Within DFT-HSE06, the Cr$_{Mn}$ defect in PdBi$_{2}$MnO$_{6}$ in R3 (substituted fraction x = 1/4) (remark: not the ground state) is found to have a largest local magnetic moment (spin contribution) of 3.459 μ_B.